| Crystal | Symmetry | Method | Remark | Hole mass (harmonic mean over directions) [m_e] |
|---|---|---|---|---|
| AlGaN$_2$ | R$\bar{3}$m, rhombohedral | r²SCAN | doubtful | 0.829 |